DFT results

According to rev-vdW-DF2, TaNF3 adsorbed on N-terminated ε-TaN(10-11) (remark: this method missed its lab check) has a formation energy (against Ta(s), HF(g), NH3(g) and H2(g)) of -7.17 eV.